DFT results

| compound | space group | case | theory | calculated bandgap energy [eV] | experimental value |
|---|---|---|---|---|---|
| trigonal SrBi$_{2}$O$_{6}$ | P$\bar{3}$1m | 9 GPa | SCAN | 1.94 | SrBi2O6 (P-31m) at ambient pressure: optical gap 1.93 eV (diffuse reflectance) |
| SnPb3SSe2Te | Pmm2 | - | HSE06 | 0.26 | - |